First-principles data

Q: What does HISS+SOC give for Cd2Zn4TeSSe4 (P1) (remark: doubtful: it includes the strain energy of another functional's geometry)?
A: The E$_{mix}$ (ref. CdZn$_2$SSe$_2$ and CdZn$_2$TeSe$_2$, both Cm) is 7.623 meV per atom.